Computed values

Task: estimate the r²SCAN+rVV10 result for TbLa₂Cs₃Se₆ (C2/m).
Answer: Cs 5p electron count per atom (filled states) 6.0, barycentre of the filled part of the Cs 5p band referenced to the valence band edge E_v -7.97 eV, La 5d electron count per atom (filled states) 1.7, La 4f electron count per atom (filled states) 0.2, barycentre of the filled part of the La 4f band referenced to the valence band edge E_v -0.64 eV and Tb 5d electron count per atom (filled states) 1.8

Q: What does r2SCAN give for Sc4CuZn (P4/mmm)?
A: The Sc 3d electron count per atom (filled states) is 2.0, the centre of gravity of the occupied Sc 3d states with respect to the Fermi energy is -1.17 eV, the Cu 3d electron count per atom (filled states) is 9.7, the centre of gravity of the occupied Cu 3d states with respect to the Fermi energy is -3.35 eV, the Zn 3d electron count per atom (filled states) is 9.9 and the centre of gravity of the occupied Zn 3d states with respect to the Fermi energy is -7.21 eV.

Task: estimate the r²SCAN+rVV10 result for EuCs₂Cl₄ (I4/mmm).
Answer: Cs 5p electron count per atom (filled states) 6.0, barycentre of the filled part of the Cs 5p band referenced to the valence band edge E_v -10.53 eV, Eu 5d electron count per atom (filled states) 1.0, barycentre of the filled part of the Eu 5d band referenced to the valence band edge E_v -5.81 eV, Eu 4f electron count per atom (filled states) 7.0 and barycentre of the filled part of the Eu 4f band referenced to the valence band edge E_v -0.11 eV

Q: What does r2SCAN give for InNi₂Sc₈ (C2/m)?
A: The Sc 3d electron count per atom (filled states) is 1.9, the centre of gravity of the occupied Sc 3d states with respect to the Fermi energy is -1.32 eV, the Ni 3d electron count per atom (filled states) is 8.8, the centre of gravity of the occupied Ni 3d states with respect to the Fermi energy is -2.41 eV, the In 5s electron count per atom (filled states) is 1.3 and the centre of gravity of the occupied In 5s states with respect to the Fermi energy is -5.70 eV.

Q: What does r2SCAN give for AlMnMoC (P3̄m1)?
A: The Mo 4d electron count per atom (filled states) is 5.2, the centre of gravity of the occupied Mo 4d states with respect to the Fermi energy is -3.55 eV, the Mn 3d electron count per atom (filled states) is 5.6, the centre of gravity of the occupied Mn 3d states with respect to the Fermi energy is -2.98 eV, the Al 3p electron count per atom (filled states) is 2.2 and the centre of gravity of the occupied Al 3p states with respect to the Fermi energy is -3.88 eV.

Task: estimate the r2SCAN result for Ru₃V₂Ta (P4/mmm).
Answer: Ta 5d electron count per atom (filled states) 3.9, centre of gravity of the occupied Ta 5d states with respect to the Fermi energy -2.47 eV, V 3d electron count per atom (filled states) 3.8, centre of gravity of the occupied V 3d states with respect to the Fermi energy -3.02 eV, Ru 4d electron count per atom (filled states) 7.3 and centre of gravity of the occupied Ru 4d states with respect to the Fermi energy -3.37 eV

Task: estimate the r2SCAN result for HfTiMoAl (P4mm).
Answer: Hf 5d electron count per atom (filled states) 3.0, centre of gravity of the occupied Hf 5d states with respect to the Fermi energy -1.94 eV, Ti 3d electron count per atom (filled states) 2.8, centre of gravity of the occupied Ti 3d states with respect to the Fermi energy -1.50 eV, Mo 4d electron count per atom (filled states) 5.4 and centre of gravity of the occupied Mo 4d states with respect to the Fermi energy -1.71 eV

Task: estimate the r2SCAN result for BiY₃Li₄Se₈ (R3̄m).
Answer: Y 4d electron count per atom (filled states) 1.8, Bi 6s electron count per atom (filled states) 2.0, barycentre of the filled part of the Bi 6s band referenced to the valence band edge E_v -9.76 eV, Bi 6p electron count per atom (filled states) 2.2, Se 4p electron count per atom (filled states) 4.9 and barycentre of the filled part of the Se 4p band referenced to the valence band edge E_v -1.82 eV

Q: What does r²SCAN+U give for CaNi₂V₂O₁₈P₄ (Pmc2₁)?
A: The Ni 3d electron count per atom (filled states) is 8.2, the barycentre of the filled part of the Ni 3d band referenced to the valence band edge E_v is -2.81 eV, the V 3d electron count per atom (filled states) is 2.8, the barycentre of the filled part of the V 3d band referenced to the valence band edge E_v is -4.54 eV, the P 3p electron count per atom (filled states) is 1.0 and the barycentre of the filled part of the P 3p band referenced to the valence band edge E_v is -5.67 eV.

Task: estimate the r2SCAN result for AuMgBa₃ (C2/m).
Answer: Ba 5p electron count per atom (filled states) 6.0, centre of gravity of the occupied Ba 5p states with respect to the Fermi energy -14.54 eV, Au 5d electron count per atom (filled states) 9.8 and centre of gravity of the occupied Au 5d states with respect to the Fermi energy -4.68 eV

Task: estimate the r2SCAN result for BaAg2In2 (I4/mmm).
Answer: In 5p electron count per atom (filled states) 2.4 and centre of gravity of the occupied In 5p states with respect to the Fermi energy -2.40 eV

Task: estimate the r²SCAN+rVV10 result for Ba₂Sb₂Se₅ (P2₁).
Answer: Ba 5p electron count per atom (filled states) 6.0, barycentre of the filled part of the Ba 5p band referenced to the valence band edge E_v -13.01 eV, Sb 5s electron count per atom (filled states) 1.8, barycentre of the filled part of the Sb 5s band referenced to the valence band edge E_v -8.84 eV, Sb 5p electron count per atom (filled states) 2.7 and Se 4p electron count per atom (filled states) 4.8

Q: What does r2SCAN give for In₄AuEu (Cmcm)?
A: The Eu 5d electron count per atom (filled states) is 1.7, the centre of gravity of the occupied Eu 5d states with respect to the Fermi energy is -2.95 eV, the Eu 4f electron count per atom (filled states) is 6.9, the centre of gravity of the occupied Eu 4f states with respect to the Fermi energy is -0.49 eV, the Au 5d electron count per atom (filled states) is 9.5 and the centre of gravity of the occupied Au 5d states with respect to the Fermi energy is -5.44 eV.

Q: What does r2SCAN give for Mg2Au4ZnGe (R-3m)?
A: The Au 5d electron count per atom (filled states) is 9.8, the centre of gravity of the occupied Au 5d states with respect to the Fermi energy is -5.09 eV, the Zn 3d electron count per atom (filled states) is 10, the centre of gravity of the occupied Zn 3d states with respect to the Fermi energy is -7.80 eV, the Ge 4s electron count per atom (filled states) is 1.8 and the centre of gravity of the occupied Ge 4s states with respect to the Fermi energy is -8.31 eV.

Task: estimate the r²SCAN+rVV10 result for Rb2TlLaCl6 (P21/c).
Answer: Rb 4p electron count per atom (filled states) 6.0, barycentre of the filled part of the Rb 4p band referenced to the valence band edge E_v -9.01 eV, Tl 6s electron count per atom (filled states) 1.9, barycentre of the filled part of the Tl 6s band referenced to the valence band edge E_v -2.75 eV, Tl 6p electron count per atom (filled states) 0.7 and La 5d electron count per atom (filled states) 1.6

Q: What does r2SCAN give for NbSc₂BiO₈ (Cmmm)?
A: The Bi 6s electron count per atom (filled states) is 1.0, the barycentre of the filled part of the Bi 6s band referenced to the valence band edge E_v is -9.04 eV, the Bi 6p electron count per atom (filled states) is 1.0, the barycentre of the filled part of the Bi 6p band referenced to the valence band edge E_v is -4.46 eV, the Sc 3d electron count per atom (filled states) is 1.1 and the barycentre of the filled part of the Sc 3d band referenced to the valence band edge E_v is -2.77 eV.